{"compound": "K4EuMgTe4", "space_group": "I222, No. 23", "method": "PBE", "theoretical density [g/cm^3]": 3.29, "energy above the convex hull of competing phases [meV atom⁻¹]": 61, "energy of cohesion [eV/atom]": 2.77}
{"compound": "Au3Al", "space_group": "Pm-3m, No. 221", "method": "r2SCAN", "theoretical density [g/cm^3]": 15.27, "energy above the convex hull of competing phases [meV atom⁻¹]": 89, "energy of cohesion [eV/atom]": 3.63, "D(EF) [per eV per atom]": 0.29}
{"compound": "Eu2O2S", "space_group": "P-3m1, No. 164", "method": "r2SCAN+rVV10", "theoretical density [g/cm^3]": 7.04, "energy above the convex hull of competing phases [meV atom⁻¹]": -62, "energy of cohesion [eV/atom]": 5.63, "D(EF) [per eV per atom]": 0.52, "lab value": "density 7.04 g/cm³ (hexagonal)"}
{"compound": "MgCrF6", "space_group": "R-3, No. 148", "method": "r2SCAN", "theoretical density [g/cm^3]": 3.29, "energy above the convex hull of competing phases [meV atom⁻¹]": -47, "energy of cohesion [eV/atom]": 4.48}